Simulation summary

[DFT-PBEsol] orthorhombic WRuCu2 in No. 63: mass per unit volume = 13.13 g/cm3, mean NN distance = 2.529 Å, a = 5.082 Å, unit-cell edge length b = 9.346 Å, c-axis length = 4.389 Å, average nearest-neighbor distance at the 12-coordinate Cu site = 2.646 Å